{"formula": "initially bare MgO(100), then modified (O replaced by 2 F: 2.8 per nm²)", "case": "recoil ejection of MgF4 from the surface, kick along the outward normal to the group MgF4 as a whole with ligands that it shared with its neighbours, which has 4 F-Mg bonds to the surface and whose Mg is outermost, 1.41 nm² cell at 0 K, one trajectory after a recoil of 17.76 eV", "xc": "r2SCAN molecular dynamics", "remark": "the fragment may still share charge with the slab where its flight was stopped", "net spin moment inside the atomic spheres of the MgF4 at 8.98 fs [μB]": 0.00, "net spin moment inside the atomic spheres of the MgF4 at 19.59 fs [μB]": 0.00, "net spin moment inside the atomic spheres of the MgF4 at 28.74 fs [μB]": 0.00, "net spin moment inside the atomic spheres of the MgF4 at 40.22 fs [μB]": 0.00, "net spin moment inside the atomic spheres of the MgF4 at 54.34 fs [μB]": 0.00}